Computed values

| Formula | Method | Remark | Barrier to pass through the sheet from its deepest site [eV] |
|---|---|---|---|
| lone W atom on a substrate-free pristine 1H-MoSe$_2$ single layer | HSE06+rVV10 on r²SCAN+rVV10 geometries | not checked against measurements; the top is a crossing of two electronic states; assumes that the spin changes freely; a lower state that displaces an atom of the sheet isn't counted | 1.69 |
| single Ir atom on free-standing monolayer 1H-MoTe$_2$ with one Te of the top layer substituted by O | rev-vdW-DF2 on r²SCAN+rVV10 geometries | not checked against measurements; may not be converged | 1.48 |
| isolated Pt atom on a suspended pristine GaS monolayer | rev-vdW-DF2 on r²SCAN+rVV10 geometries | not checked against measurements | 2.41 |
| lone Re atom on a substrate-free pristine 1H-MoTe$_2$ single layer | r²SCAN+rVV10 | not checked against measurements | 3.62 |
| lone Hf atom on a substrate-free pristine 1H-MoS$_2$ single layer | rev-vdW-DF2 on r²SCAN+rVV10 geometries | not checked against measurements; assumes that the spin changes freely; a lower state that displaces an atom of the sheet isn't counted | 2.58 |
| one Li atom on free-standing monolayer 1H-MoTe2 with one Mo vacancy | rev-vdW-DF2 on r²SCAN+rVV10 geometries | not checked against measurements; assumes that the spin changes freely; leaving the opening costs more | 1.09 |
| individual V atom on a free-standing 1H-WS$_2$ membrane with a single-atom W vacancy | rev-vdW-DF2 on r²SCAN+rVV10 geometries | not checked against measurements; leaving the opening costs more | 6.22 |
| one Sb atom on substrate-free monolayer 1H-MoSe$_2$ with one vacant Mo site | RPBE on r²SCAN+rVV10 geometries | not checked against measurements; the top is a crossing of two electronic states; assumes that the spin changes freely; leaving the opening costs more | 2.28 |
| one Bi atom on substrate-free monolayer 1H-MoS$_2$ with one vacant Mo site | r²SCAN+rVV10 | not checked against measurements; assumes that the spin changes freely; leaving the opening costs more | 1.86 |
| single Al atom on suspended single-layer InSe with one V_Se in the top face | RPBE on r²SCAN+rVV10 geometries | not checked against measurements; a lower state that displaces an atom of the sheet isn't counted | 1.05 |
| one Li atom on substrate-free monolayer 1H-TaS$_2$ with one vacant Ta site | rev-vdW-DF2 | not checked against measurements | 0.61 |
| one Y atom on a defect-free, freestanding hexagonal SiO$_2$ bilayer | RPBE on r²SCAN+rVV10 geometries | not checked against measurements; the path didn't fully converge | 2.55 |
| single rhenium atom on free-standing graphene with a divacancy whose 4 rim carbons each carry one H | r²SCAN+rVV10 | not checked against measurements; the highest hop lies on one face, not in the crossing; assumes that the spin changes freely; leaving the opening costs more; a lower state that displaces an atom of the sheet isn't counted | 2.31 |
| one Ir atom on free-standing pristine monolayer 1H-WSe2, at 2% biaxial tension | RPBE on r²SCAN+rVV10 geometries | not checked against measurements; may not be converged | 1.07 |
| one Al atom on a free-standing trigonal-prismatic (1H) MoSe$_2$ monolayer with two adjacent Se top-bottom pairs missing | r²SCAN+rVV10 | not checked against measurements; leaving the opening costs more | 0.26 |
| one Ta atom on free-standing monolayer GaS with one S vacancy in the upper face | r²SCAN+rVV10 | not checked against measurements; the top is a crossing of two electronic states; assumes that the spin changes freely | 4.04 |
| single W atom on free-standing monolayer 1H-MoS$_2$ with one S of the top layer substituted by O | HSE06+rVV10 on r²SCAN+rVV10 geometries | not checked against measurements; the atom pulls one of the sheet's from its place; assumes that the spin changes freely; a lower state that displaces an atom of the sheet isn't counted | 3.41 |
| single Ir atom on suspended single-layer GaSe with one V_Se in the top face | RPBE on r²SCAN+rVV10 geometries | not checked against measurements; assumes that the spin changes freely; leaving the opening costs more | 5.63 |
| one Pb atom on free-standing graphene with a divacancy | r²SCAN+rVV10 | not checked against measurements; the highest hop lies on one face, not in the crossing; leaving the opening costs more | 1.33 |
| one W atom on free-standing monolayer 1T-TiS2 with one S vacancy in the upper face | RPBE on r²SCAN+rVV10 geometries | not checked against measurements; a lower path may be missing; the highest hop lies on one face, not in the crossing | 2.48 |
| isolated Ti atom on a suspended pristine 1T-PtS$_2$ monolayer | r²SCAN+rVV10 | not checked against measurements; may not be converged | 2.38 |
| one Au atom on a defect-free, freestanding hexagonal SiO$_2$ bilayer | HSE06+rVV10 on r²SCAN+rVV10 geometries | not checked against measurements | 0.83 |
| single Rh atom on free-standing monolayer 1H-TaS$_2$ with one S of the top layer substituted by O | r²SCAN+rVV10 on rev-vdW-DF2 geometries | not checked against measurements; noisy, as this method makes the sheet falsely magnetic | 3.46 |